Simulation summary

Formula  Space group  Case  Functional  Remark  Result
aqueous [CoCl(H2O)5]⁺  -  octahedral, quartet  ωB97M-V/SMD//B3LYP-D4 with no outer waters  -  Co partial atomic charge (IAO) 1.39 e; IAO-derived charge of ligand Cl -0.80 e; mean IAO fragment charge per aquo ligand 0.08 e; IAO charge on the most positive H 0.434 e; atomic spin population of cobalt 2.79
RP-phase Sr₃Ti₂O₇ co-doped with 2 K at the Sr site and 2 Ta at the Ti site per 2 f.u.  -  lowest arrangement found, stress-free, space group C2, the ideal Ruddlesden-Popper cell's axes a ≤ b, single domain at 0 K and fixed strain  r²SCAN+rVV10 with PBEsol's Born charges and ε∞  this method missed its lab check  smallest principal static dielectric constant εs,min 14.8; median eigenvalue of the static permittivity tensor εs 81.3; largest principal static dielectric constant 83.2
SiO₂ cluster model Si(OSiH₃)(OH)₂-OSiH₃ at the first transition state of its H₃PO₄-facilitated Si–O hydrolysis in water  -  3 further explicit waters, etchant at 1 mol/L, associative path; at this point: Si-O forms and H transfer  ωB97M-V/SMD//B3LYP-D4  -  Si(central)–O(leaving) Wiberg index 0.57; q_IAO(central Si) 1.88 e; intrinsic atomic orbital (IAO) charge of the departing oxygen -1.00 e; Wiberg index for the partially formed Si-O bond 0.32
gas-phase bond fission of CBrI yielding CBr + I  -  -  ωB97M-V//ωB97X-D3(BJ)  not checked against measurements  ΔE_diss(0 K) 1.92 eV
gaseous BiMe2⁺  -  singlet, cation of: dimethylbismuth  ωB97X-D3(BJ)  -  stockholder (Hirshfeld) charge on Bi 0.90 e; net charge on each methyl ligand from Hirshfeld population analysis 0.05 e
Ge–Ge bond oxidation in GeH₂(GeH₃)-GeH₃ (a germanium cluster model) by HOCl in aqueous solution  -  3 additional explicit water molecules, 1 M etchant, single-step oxidation  LC-ωPBE-D3(BJ)/SMD//B3LYP-D4  this method missed its lab check; B3LYP-D4 and ωB97M-V disagree, so the saddle may be misplaced; ωB97M-V's barriers for Ge and SiGe are far above those from measured etch rates  maximum Gibbs energy rise from the reactants or any minimum to a later transition state at 25 °C 173.8 kJ mol⁻¹; common logarithm of the transition-state theory (TST) rate per bond per second in 1 molar etchant at 25 °C -17.7
Ir(111)-(2×2)-O (θ = 1/4, fcc sites)  -  surface O atom (bonded to H and 2 Ir; donating an H bond to O; 0.4 Å above the adsorbate-free surface's top heavy atom) beside reacted CF3COOH (split into C2F3O2 (on Ir) and H (on O)), surface concentration Γ = 0.98 nm⁻²  RPBE ΔSCF on r²SCAN+rVV10 geometries  its lab check passed, but had no case like this; other products may be lower  Fermi-referenced O 1s XPS binding energy calibrated to a single measured peak 530.68 eV
(CH₃)₃CNH(ads) → (CH₃)₃CN(ads) + H(ads) on the W(110) surface  -  -  r²SCAN+rVV10//rev-vdW-DF2  not checked against measurements  reaction energy relative to isolated adsorbed species, without coadsorbate interactions -1.41 eV
a-Ga₂O₃  -  Ga atom (bonded to 4 O; 3.82 Å from the defect) at interstitial H (charge -1; as a hydroxyl; nearest metals Ga at 2.5 Å, Ga at 2.5 Å, Ga at 2.8 Å, Ga at 3.0 Å and Ga at 3.0 Å)  r2SCAN  such values missed their lab check; a learned potential made the glass; metals trap two of the electrons, and in HSE06 such forms are almost never as stable as charge +1; includes a lasting rearrangement of the glass  quadrupole interaction constant C_Q of the ⁷¹Ga nucleus 9.5 MHz; asymmetry ηQ of the quadrupole coupling tensor 0.88
TiSi₂(011) surface  Fddd, No. 70  outer planes as cut: Si2/Si2/Ti2/Si2 at depths of 0.0/1.0/2.0/3.0 Å, axes: 4.8 × 8.3 × 8.5 Å  r²SCAN+rVV10//rev-vdW-DF2  not checked against measurements  E_surf (at mid-range chemical potentials) 2.17 J/m2
Al(iPr)3 adsorbed on α-cristobalite SiO2(101) with 4.9 single silanols per nm²  -  adsorbed as the whole molecule, 0.61 per square nanometre  HSE06-D3//r²SCAN+rVV10  the same calculation in r2SCAN+rVV10 missed its lab check  binding energy to the surface (negative if bound) -1.47 eV
the reaction cyclo[C(CH2CH3)(O)CCCHCH]* → CH3CH2C(C)(O)CHCHC* on Rh(211)  -  -  harmonic transition-state theory on rev-vdW-DF2  this method missed its lab check on barriers  log10 of the rate constant of the forward reaction in s⁻¹ at 200 °C 8.0; log10 of the rate constant of the forward reaction in s⁻¹ at 300 °C 8.9; log10 of the rate constant of the forward reaction in s⁻¹ at 400 °C 9.6; base-10 logarithm of the reverse reaction rate constant in s⁻¹ at 300 °C 3.5
reaction Ir(EtCp)(cod)(g) + Al(CH3CH(CH2)CH3)3(g) → IrAl(s) + cyclo[C(CCH2)CHCHCHCH](g) + 1/2 CH2CHCCH(g) + 6 CH3CCH(g) + 8 H2(g)  -  cod: 1,5-cyclooctadiene  rev-vdW-DF2  this method missed its lab check, putting depositions too far uphill  reaction energy from total electronic energies 17.59 eV; reaction Gibbs energy at 200 °C with all gaseous species at partial pressures of 1 bar 5.37 eV; reaction Gibbs energy at 300 °C with all gaseous species at partial pressures of 1 bar 3.30 eV; reaction Gibbs energy at 400 °C with all gaseous species at partial pressures of 1 bar 1.22 eV
the aqueous cleavage of the Si-N bond of Si(OH)3-NHSiH3 (a cluster model of silicon nitride) by HO2⁻ (keeping its O-O bond)  -  3 further explicit waters, etchant at 1 mol/L, associative path  PBE0-D3(BJ)/SMD//B3LYP-D4  this method missed its lab check  reactant-complex free energy at 25 °C, referenced to the free reactants -18.1 kJ mol⁻¹; Gibbs free energy of the first transition state (Si-O bond formation) relative to the separated reactants at 25 °C 32.7 kJ mol⁻¹; free-energy difference at 25 °C (first intermediate, an adduct, minus separated reactants) 12.3 kJ mol⁻¹; G(TS2) − G(separated reactants) for H transfer at 25 °C 34.4 kJ mol⁻¹; Gibbs free energy of the second intermediate (adduct) relative to the separated reactants at 25 °C 25.4 kJ mol⁻¹; ΔG(separated reactants → H-transfer TS3) at 25 °C 27.5 kJ mol⁻¹
ordered Hf₀.₅Zr₀.₅O₂  Pc, No. 7  Cᵢ diffusion, an ordered alloy, path: the lowest for long-range travel along one line, charge +4  r2SCAN  a rival form or path lies close; not checked against measurements  pressure derivative of the migration barrier, dE_m/dP -3.2 Å3; slope of migration energy vs. tensile biaxial strain in the (001) plane 34 meV/%; dE_m/dε (uniaxial stress ∥ [100], tensile ε > 0) 28 meV/%
hydroxylated monoclinic ZrO2(-111), with 4.5 bridging OH per nm²  -  reaction O-H* + Ru(EtCp)2 → O-Ru(EtCp)* + EtCpH (Ru(EtCp)2 = bis(ethylcyclopentadienyl)ruthenium) at a full inhibitor layer of bis(dimethylamino)dimethylsilane (bound by SiMe2(NMe2)2 + H* → SiC4H12N* + C2H7N; 2.3 per nm²), 1.33 nm² cell, gas at 10 Pa  transition-state theory on ωB97M-V//r²SCAN+rVV10  not checked against measurements; from a constrained structure, not a true saddle; the final products' energy is unknown; the reference layer relaxed to a lower form; with estimated vibrations  base-10 logarithm of the per-site net rate in s⁻¹ at 150 °C, assuming no competing reactions -77.1; base-10 logarithm of the per-site net rate in s⁻¹ at 250 °C, assuming no competing reactions -62.7; base-10 logarithm of the per-site net rate in s⁻¹ at 350 °C, assuming no competing reactions -52.9
a-HfO₂ with an OH site density of 6.7 sites/nm²  -  reaction O-H* + HfCp2Cl2 → O-Hf(C5H5)Cl2* + CpH (HfCp2Cl2 = dichlorobis(cyclopentadienyl)hafnium) at a full inhibitor layer of butanethiol (bound by BuSH + OH* → C4H9S* + H2O; 3.3 per nm²), at a gas pressure of 10 Pa, in a 1.19 nm² simulation cell  transition-state theory on r²SCAN+rVV10  not checked against measurements; a surface atom is drawn up, over an unknown barrier; from a constrained structure, not a true saddle; one patch of a glass that a learned potential made; with estimated vibrations  log10(A / s⁻¹) for the reaction from the adsorbed state at 250 °C 11.6; log k (base 10, k in s⁻¹) for the surface reaction from the adsorbed state at 250 °C -10.3
zinc-blende GaP  -  vacant P site (Va_P), charge state +2, total spin 1/2, approximate point group C3v  HSE06  this charge is never the stable one  N↑ − N↓ summed over all Ga atoms 0.78 electrons; N↑ − N↓ summed over all P atoms 0.21 electrons
adsorbed AlCl₃ on clean GaN(101̄0)  -  adsorbed as the whole molecule, 1.01 per square nanometre  RPBE-D3//r²SCAN+rVV10  not checked against measurements; at best metastable, as a reacted form is lower in r2SCAN+rVV10  adsorption energy per half Al₂Cl₆ molecule consumed, free Al₂Cl₆ as reference -2.50 eV
adsorbed WF₆ on clean NiAl(110)  -  coverage 1.08 per nm², reacted: split into WF5 (on Al and Ni) and F (on Al), 1 W-F bond opened  r²SCAN+rVV10  this method missed its lab check; other products may be lower  ΔE_ads, reactive, from the gas phase (exothermic < 0) -1.83 eV
cyclo-CH(Si)CHCHCHCH adsorption structure on Ti₅Si₃(0001) with Si/Ti surface termination  -  -  RPBE//rev-vdW-DF2  the same calculation in rev-vdW-DF2 missed its lab check; its magnetic state may differ from rev-vdW-DF2's; the program warned about an electronic state; some starts fell apart, so it may be short-lived  ΔE_form with SiH₄, CH₄ and H₂ gases as the energy reference 6.56 eV
gaseous MoCl3(NEtMe)  -  name: trichloro(ethylmethylamido)molybdenum  binary-encounter-Bethe (BEB) theory on Hartree-Fock orbitals with an ωB97M-V threshold  not checked against measurements; Hartree-Fock's electronic state may differ from DFT's  10 eV total electron ionisation (EI) cross-section 0.192 Å²; 12 eV total electron ionisation (EI) cross-section 0.510 Å²; 15 eV total electron ionisation (EI) cross-section 2.50 Å²; 20 eV total electron ionisation (EI) cross-section 7.60 Å²; 30 eV total electron ionisation (EI) cross-section 15.0 Å²; 50 eV total electron ionisation (EI) cross-section 21.2 Å²
Mo adatom on free-standing O-doped 1H-MoS₂ monolayer (one upper-face S replaced by O)  -  -  r²SCAN+rVV10  not checked against measurements; a trap on the path costs more to leave; from below, a trap on the path costs more to leave; assumes that the spin changes freely  penetration barrier from above, relative to the landing site 2.26 eV; crossing barrier from the lower face to the upper face, with the landed adatom as initial state 2.15 eV
gaseous GaMe2(vinyl)  -  name: dimethyl(vinyl)gallium  binary-encounter-Bethe (BEB) theory on Hartree-Fock orbitals with an ωB97M-V threshold  not checked against measurements  10 eV total electron ionisation (EI) cross-section 0.0646 Å²; 12 eV total electron ionisation (EI) cross-section 0.742 Å²; 15 eV total electron ionisation (EI) cross-section 2.03 Å²; 20 eV total electron ionisation (EI) cross-section 5.20 Å²; 30 eV total electron ionisation (EI) cross-section 9.59 Å²; 50 eV total electron ionisation (EI) cross-section 13.2 Å²
amorphous Si₂N₂O with 1.7 NH₂/nm², 3.4 OH/nm² and 3.4 NH/nm²  -  band of the symmetric N-H stretch of NH2 bonded to Si (2 modes per cell), computational cell 1.2 nm² in area  r²SCAN+rVV10  such values missed their lab check in r2SCAN+rVV10; one small patch, and a learned potential made the glass  lowest harmonic frequency in the band 3506 cm⁻¹; highest harmonic normal-mode frequency within the band 3526 cm⁻¹; ν̃_harm (E ⊥ surface) 3520 cm⁻¹; harmonic wavenumber ν̃ probed by an in-plane electric field 3509 cm⁻¹
antiparallel (AP) bilayer PtSe₂ at 50% of the sliding displacement from AbC/AcB to AbC/BaC  -  under 2 GPa of vertical compressive stress, atomic planes lettered upward, capitals mark anions  r²SCAN+rVV10  not checked against measurements  enthalpy relative to the AbC AcB stacking configuration 44.47 meV per unit cell; spacing of the atomic planes bounding the van der Waals gap 2.849 Å
pristine α-Al₂O₃(0001)  -  ordered monolayer of the amine C8H19N (R-NH2 → RNH2*, R = octyl)  rev-vdW-DF2  this kind of calculation missed its lab check  most stable coverage by energy per molecule (among 2.56, 3.41 and 5.11) 2.56 molecules/nm²
low-density amorphous InGaZnO₄ (5.53 g/cm³)  -  O atom (bonded to 2 Ga and 1 Zn at 1.81 to 2.01 Å), pristine, quenched model 6  HSE06 on r²SCAN geometries  such values missed their lab check; a learned potential made the glass  C_Q(¹⁷O) 4.98 MHz
one Sc atom on free-standing monolayer 1H-WSe2 with two Se vacancies, one in each face and as close as they can be  -  -  RPBE on r²SCAN+rVV10 geometries  the same calculation in r2SCAN+rVV10 missed its lab check  E_sheet + E_free atom − E_sheet+atom at the most stable site 3.40 eV; ΔETS for atom permeation, referenced to the gas-phase atom -0.33 eV; most favourable site energy, adatom on the perfect sheet taken as zero -2.49 eV; energy at the top of the pass-through path measured from the adatom state on the pristine monolayer 0.58 eV
clean (110) surface of molybdenum  -  dicarbonyl(methylcyclopentadienyl)(nitrosyl)molybdenum adsorbed on a full inhibitor layer of (dimethylamino)trimethylsilane (bound by SiMe3(NMe2) → SiC5H14N* + ½ H2; 2.0 per nm²), at a gas pressure of 10 Pa, in a 1.54 nm² simulation cell  transition-state theory on rev-vdW-DF2//r²SCAN+rVV10  not checked against measurements; it binds more strongly between the inhibitors; with estimated vibrations  log10 of the equilibrium fractional coverage of the molecular (non-dissociated) precursor state at 250 °C, ignoring its reactions -10.7
clean (111) surface of copper  -  reaction HfCp(NMe2)3 → C11H22HfN3* + H* (by C-H scission; HfCp(NMe2)3 = (cyclopentadienyl)tris(dimethylamido)hafnium) at a full inhibitor layer of CF3COOH (bound by CF3COOH → C2O2F3* + ½ H2; 6.1 per nm²), less one molecule per cell,, at a gas pressure of 10 Pa, in a 1.48 nm² simulation cell  transition-state theory on optB88-vdW//r²SCAN+rVV10  not checked against measurements; a product has no bond to the surface, and might desorb; an unconfirmed saddle; assumes that the H is carried off; the adsorbed precursor is ionized, so this holds only at about one per cell; the inhibitors move aside, over an unknown barrier; with estimated vibrations  base-10 logarithm of the per-site net rate in s⁻¹ at 150 °C, assuming no competing reactions 2.5; base-10 logarithm of the per-site net rate in s⁻¹ at 250 °C, assuming no competing reactions 1.6; base-10 logarithm of the per-site net rate in s⁻¹ at 350 °C, assuming no competing reactions 0.9
B3 AlP  -  Ru substituting for Al (Ru_Al)  HSE06  -  0–0 transition energy for electron capture starting from charge state +1 1.15 eV; relaxation energy for electron capture in charge state +1 0.25 eV; ⟨ħω⟩ (e⁻ capture, initial q = +1) 39 meV; lower bound on the electron–phonon coupling strength (Huang–Rhys S) for electron capture at defect charge +1 6.5; classical ΔEb for nonradiative electron capture at charge +1 0.80 eV; PL peak position for radiative electron capture by the +1 charge state 0.90 eV